Calculated properties

DFT (r2SCAN) run on Tc₃ReSc₂ (0001) [P6₃/mmc, no. 194] finished: WF = 3.0 eV
DFT (r2SCAN) run on Ti2Nb3Al [P-3m1], (01-12) surface finished: WF = 4.3 eV
DFT (PBEsol) run on Al₂Y₆O (111) [Fm-3m, no. 225] finished: WF = 3.6 eV
DFT (r2SCAN) run on Zn₉Pd₈ (001) [Immm, no. 71] finished: WF = 3.4 eV
r²SCAN+rVV10 run on Bi₂Th (111) [P4/nmm, no. 129] finished: WF = 4.1 eV
DFT (r2SCAN) run on MnCo3 [P4/mmm], (110) surface finished: WF = 4.8 eV
DFT (r2SCAN) run on Cu₃Li (211) [Pm-3m, no. 221] finished: WF = 3.7 eV
DFT (r2SCAN) run on W₃Nb (103) [Immm, no. 71] finished: WF = 3.9 eV
DFT (r2SCAN) run on Sn₃RhCo₃Ge₃Te₆ (10-11) [R-3, no. 148], without spin polarization finished: WF = 4.6 eV
DFT (r2SCAN) run on Sn₄In₄Ca (310) [I4/mmm, no. 139] finished: WF = 4.0 eV
DFT (r2SCAN) run on Al₂CuS₄ (211) [Fd-3m, no. 227] finished: WF = 5.8 eV
DFT (r2SCAN) run on ThYB₅ (111) [P2₁/c, no. 14] finished: WF = 2.6 eV
DFT (r2SCAN) run on Ti₄SiN₃ (10-12) [P-3m1, no. 164] finished: WF = 3.3 eV
DFT (r2SCAN) run on Ga₈Cu₂Na (105) [I4/mmm, no. 139] finished: WF = 4.2 eV
DFT (r2SCAN) run on AlNb₆Ta (211) [Pm-3, no. 200] finished: WF = 3.9 eV
DFT (r2SCAN) run on Ta2Ru4ZnSn [R-3m], (01-15) surface finished: WF = 4.4 eV
DFT (r2SCAN) run on Al₁₂Zn₂CdNi₃ (114) [I4₁/amd, no. 141], without spin polarization finished: WF = 4.4 eV
r²SCAN+rVV10 run on Bi₂Au (0001) [P-3m1, no. 164] finished: WF = 4.0 eV
DFT (r2SCAN) run on NbBe2C2 [P-3m1], (01-13) surface finished: WF = 3.9 eV
DFT (r2SCAN) run on SnAlCo₄Mn₂ (01-15) [R-3m, no. 166] finished: WF = 4.4 eV
r²SCAN+rVV10 run on Au₂Ta (001) [Cmcm, no. 63] finished: WF = 5.0 eV
DFT (r2SCAN) run on AlInY (10-14) [P6₃/mmc, no. 194] finished: WF = 3.8 eV
DFT (r2SCAN) run on Ta₃N (11-23) [R-3c, no. 167] finished: WF = 4.5 eV
DFT (r2SCAN) run on ReRu2Al3Ge2 [P4/mmm], (110) surface finished: WF = 4.5 eV
DFT (r2SCAN) run on Sc2MoC3 [P-3m1], (01-11) surface finished: WF = 2.5 eV
DFT (PBEsol) run on RhDy₂Li (310) [Fm-3m, no. 225] finished: WF = 3.1 eV
DFT (r2SCAN) run on PtCo₃Fe₈ (112) [I4/mmm, no. 139] finished: WF = 4.1 eV
DFT (r2SCAN) run on Nb₃Zr (110) [Fm-3m, no. 225] finished: WF = 4.3 eV
DFT (r2SCAN) run on GdMnCu4 [Cmmm], (201) surface finished: WF = 3.7 eV
DFT (r2SCAN) run on Be₂Rh (001) [I4/mmm, no. 139] finished: WF = 4.0 eV
DFT (r2SCAN) run on C40 NbSi2 [P6222], (10-13) surface finished: WF = 4.6 eV; vs expt.: NbSi2 (P6222): work function 4.2 eV
DFT (r2SCAN) run on L11 PtCu [R-3m], (01-15) surface finished: WF = 5.0 eV